Calculated properties

crystal	case	functional	remark	min. E_seg, E(most stable segregation site) − E(most stable site in bulk Mo) [eV]
H at the Σ9 (114)[1-10] symmetric tilt boundary in body-centred cubic Mo	1.19 solute atoms per nm²	r2SCAN	this method missed its lab check	-0.89